With HSE06-D3(BJ)//r2SCAN+rVV10, we obtain for the etch step (*Ge)Ge(OH)3 + H2O(g) → *GeH + Ge(OH)4(g) (H2O breaking the last Ge-Ge back bond) on hydrogen-terminated germanium (111) with one Ge-H bond per top-layer atom (1.25 nm² surface cell) (remark: its k-points omit Γ, so the gap may be too wide) a lowest unoccupied level of the slab (after the step, with any gaseous product gone, relative to vacuum) of -3.06 eV.